A neutral Bi-on-Sr antisite (site 2 of 4) in Sr10Bi4O3 (space group I4/mmm) (34-atom cell) was studied in DFT-r2SCAN (remark: doubtful), where its D(E) averaged from about 0.4 eV below to about 0.4 eV above E_F equals 0.272 states/eV per atom.